First-principles data

formula & symmetry & case & functional & remark & result \\
\hline
the transition state of the gas-phase protolysis Ta(CH3)3Cl2 + N2H4 → Ta(NH2NH)(CH3)2Cl2 + CH4 & - & singlet path & ωB97X-D3(BJ) & - & imaginary frequency ν‡ (absolute value) 1431 cm-1; r_Ta–H (extra reactant–reactant bond) 2.09 angstrom; Mayer bond order of the extra tantalum–hydrogen bond connecting the two reactant fragments 0.13; Hirshfeld group charge Q of the atoms originating from the first reactant -0.26 e \\
bare AlN(10-10) & - & ordered monolayer of C6H6O (R-OH → RO* + H*, R = phenyl, H* on a surface anion), 2.59 molecules per nm², 2 per cell & rev-vdW-DF2 & not checked against measurements & reaction energy per molecule relative to the uncoated surface and gas-phase molecules (negative = favorable) -3.90 eV; areal reaction energy ΔE/A (uncoated surface and gas as reference, ΔE < 0 favorable) -10.1 eV/nm² \\
Ir(C₂H₄)₂(C5H7O2) on NH-precovered Ir(211) (7.7 NH per nm²) & - & 1.82 nm² cell, acac: acetylacetonate & r2SCAN+rVV10//rev-vdW-DF2 & the same calculation in rev-vdW-DF2 missed its lab check on clean surfaces; it may split as it lands; it binds differently on the clean surface & change in adsorption energy relative to the clean surface (positive = weaker binding) 2.15 eV \\
monoclinic ZrO₂ & P2₁/c, No. 14 & pair made of a F dopant on an O site and a Nb dopant on a Zr site, charge 0, spin 1, on the O site with 3 Zr at a mean 2.09 Å, about C1 symmetry, nucleus: Nb with 6 O at 2.09 to 2.28 Å and 1 F at 2.22 Å, part of the defect and with the most spin & PBEsol on HSE06 geometries & - & atomic spin population (Voronoi partitioning) 1.307 electrons \\
a bilayer of GaSe-type GaInS2 (S-Ga-In-S from the bottom) in AbbA BaaB stacking & - & sites lettered from the bottom, anions in capitals & r2SCAN+rVV10 & - & distance from the top atomic plane of the lower layer to the bottom atomic plane of the upper layer 3.130 angstrom; interlayer shear mode of rigid layers 14.8 cm-1; out-of-plane rigid-layer mode frequency 28.7 cm-1 \\
reaction in which H₂O₂ in water oxidizes the zinc–sulfur bond of the ZnS model cluster Zn(OH)(H₂O)₂-SH & - & stepwise oxidation mechanism, 3 additional explicit waters, etchant concentration 1 mol/L & LC-ωPBE-D3(BJ)/SMD//B3LYP-D4 & this method missed its lab check; the metal has fewer neighbors than in many solids, so may react far more easily than its film; the metal may hold too few waters; ωB97M-V's barriers on metals are below measured ones & Gibbs free energy of activation ΔG‡ at 25 °C for the greatest climb from the reactants or any previously reached minimum 151.9 kJ mol⁻¹; log₁₀(k_TST/s⁻¹) per bond (25 °C, [etchant] = 1 M) -13.8 \\
perovskite BaZrO₃ with 1 Mg substituting for Zr and 1 O vacancy per 8 formula units & - & Cm symmetry, lowest in energy of the configurations tested, zero-stress cell, axes apc ≤ bpc ≤ cpc, single domain at constant strain and 0 K & DFT (LDA) & the same calculation in r2SCAN+rVV10 missed its lab check; functionals disagree on whether it's polar; the cell is polar, so this may be a frozen ferroelectric's response & lowest principal value of the static dielectric constant κ 34.3; intermediate principal static dielectric constant 40.1; largest principal component of the total (electronic + ionic) static dielectric tensor 46.0 \\
aqueous Mo-O scission with HF₂⁻ as the etching species (MoO₂(OH)-OMoO₂OH cluster for MoO₃) & - & 6 additional explicit waters, etchant concentration 1 mol/L, via initial coordination of the entering group to the metal & LC-ωPBE-D3(BJ)/SMD//B3LYP-D4 & this method missed its lab check; the metal has fewer neighbors than in many solids, so may react far more easily than its film; the metal may hold too few waters; ωB97M-V's barriers on metals are below measured ones; forms with a further bridge, which can be much lower, were left out & Gibbs free energy of activation ΔG‡ at 25 °C for the greatest climb from the reactants or any previously reached minimum 29.1 kJ mol⁻¹; log₁₀(k_TST/s⁻¹) per bond (25 °C, [etchant] = 1 M) 7.7 \\
a-GaZnO (Ga:Zn = 2:1) & - & Ga atom (with a share of the trapped electrons; neighbours O at 1.88 and 2.14 Å; H at 1.61 Å; nearest metal Zn at 2.46 Å; 1.19 Å from the defect) at an O vacancy with one H 2.2 Å away (charge -1; as H on metal; the missing O was bonded to 2 Ga and 1 Zn; the metals nearest to the vacant site are Ga at 1.2 Å, Zn at 1.9 Å, Ga at 2.4 Å, Ga at 2.7 Å and Zn at 3.1 Å) & DFT (r2SCAN) & such values missed their lab check; a learned potential made the glass; metals trap two of the electrons; the sign means little, as η is near 1 & ⁷¹Ga NMR quadrupolar coupling parameter C_Q -41.8 MHz; asymmetry parameter η of the electric field gradient tensor 0.90 \\
zinc blende GaN with Sr on 25% of the cation sites and Ge on 25% of the cation sites & - & stress-free, one quasi-random Ga24Sr12Ge12N48 cell & DFT (LDA) & not checked against measurements & ΔE relative to wurtzite 88.9 meV per formula unit \\
rocksalt-structured GaN with 25% of its cation sites taken by Ca and 25% by Sn & - & stress-free, Ga₂₄Ca₁₂Sn₁₂N₄₈ SQS supercell, one configuration & DFT (r2SCAN) & not checked against measurements & cell parameter a 4.558 angstrom \\
a-InGaZnO (In:Ga:Zn = 2:1:3) & - & O atom (bonded to 1 In and 3 Zn; 3.29 Å from the defect) at an O vacancy holding one H (charge +1; as H on metal; the missing O was bonded to 4 In; nearest metals In at 2.1 Å, In at 2.2 Å, In at 2.4 Å, In at 2.7 Å and Zn at 3.0 Å) & LAK on r2SCAN geometries & such values missed their lab check; a learned potential made the glass & C_Q (e²qQ/h) of ¹⁷O -3.69 MHz \\
gaseous CuCp(NCMe) & - & name: (acetonitrile)(cyclopentadienyl)copper & PBE0-D3(BJ)//ωB97X-D3(BJ) & not checked against measurements; the ion may have a lower form & EA_ad (rearranged anion structure) 0.27 eV \\
scission by aqueous HF₂⁻ of the Mo–N bond in a MoO₂(OH)-NHMoO₂OH cluster modeling the oxidized surface of molybdenum nitride & - & 3 additional explicit waters, etchant concentration 1 mol/L, via initial coordination of the entering group to the metal & ωB97M-V/SMD//B3LYP-D4 & this method missed its lab check; the change with temperature is unreliable; another path, with a much lower barrier, may be taken instead; the metal has fewer neighbors than in many solids, so may react far more easily than its film; the metal may hold too few waters; ωB97M-V's barriers on metals are below measured ones; forms with a further bridge, which can be much lower, were left out & Gibbs free energy of activation ΔG‡ at 80 °C for the greatest climb from the reactants or any previously reached minimum 21.6 kJ mol⁻¹; log₁₀(k_TST/s⁻¹) per bond (80 °C, [etchant] = 1 M) 9.7 \\
a-LaAlO₃ & - & one He atom & r2SCAN on r2SCAN+rVV10 geometries & not checked against measurements; a learned potential made the glass; in some cells a lower site may be missing & solution energy E_sol at the lowest-energy site (gas-phase reference, negative = bound, median over 5 simulation cells) 0.23 eV \\
zircon-type ZrSiO₄ & - & vacancy on the Si sublattice, charge 0, spin 1, about C1 symmetry, nucleus: O with 1 O at 1.20 Å and 2 Zr at 2.46 to 2.68 Å, 1.2 Å from the atom with the most spin & DD-PBE0 on HSE06 geometries & a lower, rearranged state exists; the state is in doubt & ¹⁷O isotropic hyperfine coupling constant -34.3 MHz; ¹⁷O anisotropic HFCC A_aniso (A∥ = A_iso + 2A_aniso) 38.1 MHz; ¹⁷O nuclear quadrupole coupling e²Qq/h -10.1 MHz; atomic spin population (Voronoi partitioning) 0.819 electrons \\
clean W(110) & - & Cl atom (in Cl3Si; bonded to Si, and to W of the surface; one of 2 alike) of the adsorbed product of the step SiCl4 → SiCl3* + Cl*, 0.88 nm⁻² coverage & r2SCAN on r2SCAN+rVV10 geometries & the product may have lower forms & Cl Bader charge (ground state) -0.72 e; Bader charge on Cl in the core-hole state, including the charge of the hole -0.11 e; screening electrons gained by the adsorbate with the core hole (Bader count, which overstates charge transfer) 0.61 \\
(0001)-oriented α-Al₂O₃ with a bare surface & - & band of the symmetric Si-C stretch of CH3 bonded to Si (one mode per cell) at the reacting site after the step SiMe2(NMe2)2 → SiMe2(NMe2)* + NMe2*, lateral cell size 1.4 nm² & rev-vdW-DF2 & other bonds also changed, which the equation doesn't show; the product may have lower forms & average bond length for the stretching mode 1.854 angstrom \\
the gas-phase oxidative addition Ru(CH2CHCH2)2 + CH4 → RuH(CH2CHCH2)2(CH3) & - & - & PBE0-D3(BJ)//ωB97X-D3(BJ) & the same calculation in ωB97M-V missed its lab check on transition metals' reaction enthalpies; a species has a lower, rearranged form & enthalpy change of the reaction at 298 K -5.4 kJ mol⁻¹ \\
polar orthorhombic (Pca21) ZrO2 with Sn on 6.25% of the cation sites & - & (111) film at +2% biaxial strain, one quasi-random Zr30Sn2O64 cell, uniform polarization reversal with the polar and spacer layers swapping roles & HSE06 on r2SCAN+rVV10 geometries & another path to the same state is lower & calculated VBM–CBM gap (at the transition state) 5.80 eV \\
TaN & P6̄m2, No. 187 & K dopant on a Ta site, chemical-potential range limited by precipitation of the pure elements or by vacancies forming spontaneously, without other compounds as competing phases & PBEsol on r2SCAN geometries & not checked against measurements; a structure wasn't relaxed in its final electronic state & solution energy of K under Ta-rich conditions, relative to bulk K 7.00 eV; solution energy of K under N-rich conditions, relative to bulk K 4.33 eV \\
a-In-Si-O (In:Si = 14:1) containing an H_i defect & - & 152-atom supercell, sample 1 & HSE06 (relaxed in HSE06) + transition-state theory with r2SCAN prefactors & a learned potential made the glass; the activation energy is too high, to judge by measurements on In-Ga-Zn oxides & activation energy of the defect's diffusivity at charge +1, 100 to 400 °C 1.25 eV; log D0 (base 10, D0 in cm²/s) from the Arrhenius relation D = D0 exp(-Ea/kT), q = +1, 100 to 400 °C -1.5 \\
clean (112̄0) surface of InN & - & reaction GeH4(g) → GeH3* + H* (dissociative adsorption; GeH3 goes to the N atom and H to the In atom) at two bonded surface atoms (bare In and bare N), 1.40 nm² slab cell & RPBE//r2SCAN+rVV10 & r2SCAN+rVV10 missed its lab check on barriers & barrier height referenced to the adsorbed state 0.71 eV; ETS − E(separated reactants) 0.85 eV; backward reaction barrier 1.48 eV; ΔE‡_overall, largest rise from any state to a subsequent one 0.85 eV \\
Ti & P6₃/mmc, No. 194 & free-standing 0.46 nm thick (0001) film, 2-atomic-layer-thick film & DFT (r2SCAN) & this method missed its lab check on elements' work functions; magnetic here, unlike the bulk, perhaps spuriously & electron work function 4.01 eV \\